[r2SCAN+rVV10] Tl2YAuTe3 (space group P21/m): E_form = -0.75 eV atom⁻¹
[r2SCAN meta-GGA] YMgIr4B4 (space group F222), no spin: incompressibility = 200 GPa
[HSE06+D3] Na3AuO2 (space group Ibam): magnetic moment = 0.00 μB/atom
[r2SCAN meta-GGA] Te4O11F2 (space group C2): E_form = -1.06 eV atom⁻¹